Simulation summary

Task: estimate the MACE-MPA-0 (machine-learned potential) result for a neutral vacancy on the Cu sublattice in Ga₈Cu₄Y in C2/m, #12 (relative to the pure elements, supercell of 26 atoms).
Answer: formation energy 0.21 eV

Task: estimate the BEEF-vdW result for Zn substituting for In (16-fold site) in In₆Cu₇ in R3̄m, #166 (1/24 substitution) (remark: doubtful: it includes the strain energy of another functional's geometry).
Answer: substitution energy -0.16 eV

Task: estimate the HSE06+D3 result for a 2D slab of LaHBr₂ in P6₃/mmc, #194 (1 monolayer).
Answer: calculated band gap 5.19 eV

Task: estimate the GGA-PBEsol result for Nb substituting for Ti in TiHf₂GeO₈ in Pmmm, #47 (1/4 substitution).
Answer: substitution energy 1.41 eV

Task: estimate the r2SCAN meta-GGA result for a (100) surface slab of Zn₃AuCa (approx. thickness 8 Å, Ag instead of the outermost Au).
Answer: density of states within about 0.2 eV of the Fermi level 0.436 states/eV per atom

Q: What does HSE06 hybrid DFT give for Cl substituting for N in rock-salt GaN in Fm-3m (1 in 27) (remark: doubtful: it includes the strain energy of another functional's geometry)?
A: The substitution energy is 3.80 eV.

Q: What does GGA-PBEsol give for a (112̄0)-oriented HgCdSSe surface in P3m1, #156 (film thickness 4.2 Å)?
A: The ionization potential is 5.77 eV.

Task: estimate the r2SCAN meta-GGA result for a neutral vacancy on the O sublattice (site 2 of 2) in LaBa₅O₆ in C2/m, #12 (36-atom host supercell).
Answer: density of states within about 0.4 eV of the Fermi level 0.274 states/eV per atom

Task: estimate the r2SCAN+D3(BJ) result for In substituting for vanadium in VWS₂Te₂ in P6̄m2, #187 (1/4 substitution).
Answer: density of states within about 0.4 eV of the Fermi level 0.513 states/eV per atom, spin polarisation near the Fermi level 21.19 %, net spin moment of the cell 3.233 μB and largest spin moment on one atom 1.261 μB

Q: What does r2SCAN+rVV10 give for Pt substituting for Pd in PdAu4Al in Amm2 (1 in 6)?
A: The density of states within about 0.4 eV of the Fermi level is 0.315 states/eV per atom.

Q: What does GGA-PBEsol give for GaAg₂CaS₄ in I4̄2m, #121?
A: The elastic constant C33 is 79.29 GPa, the elastic constant C44 is 12.72 GPa, the Poisson's ratio (Hill average) is 0.355, the longitudinal speed of sound in a polycrystal is 4.345 km/s, the transverse speed of sound in a polycrystal is 2.058 km/s and the elastic Debye temperature is 253.4 K.

Task: estimate the HSE06 hybrid DFT result for Ni₂Pt₂Fe₃ in P1̄, #2 (remark: doubtful: the cells may be in different spin or electronic states, so their differences needn't come from the stated change).
Answer: magnetic moment 1.70 μB/atom

Q: What does HSE06 hybrid DFT give for the (110) surface of Mn2FeGa in F-43m (4.0 Å film) (remark: doubtful)?
A: The work function is 4.32 eV.

Q: What does HSE06 hybrid DFT give for a (112̄0)-oriented ZnKSb surface in P6̄m2, #187 (film thickness 11.2 Å)?
A: The calculated band gap is 1.23 eV.

Task: estimate the rev-vdW-DF2 result for Pb substituting for In in L12 InPt₃ in Pm3̄m, #221 (25% Pb substitution).
Answer: density of states within about 0.4 eV of the Fermi level 0.625 states/eV per atom

Q: What does GGA-PBEsol give for Ta substituting for Ti (site 2 of 3) in Ti10Ge7 in P-31m (1 in 20)?
A: The density of states within about 0.4 eV of the Fermi level is 0.697 states/eV per atom.